NbMn2Rh3 (Cmmm) was studied in r2SCAN meta-GGA, where its average Bader volume of Nb equals 12.5 Å3, its average Bader volume of Mn equals 11.0 Å3 and its average Bader volume of Rh equals 18.1 Å3.
ScMgIrZn (F-43m, #216) was studied in r2SCAN meta-GGA, where its average Bader volume of Sc equals 10.4 Å3, its average Bader volume of Mg equals 5.4 Å3, its average Bader volume of Ir equals 30.9 Å3 and its average Bader volume of Zn equals 19.0 Å3.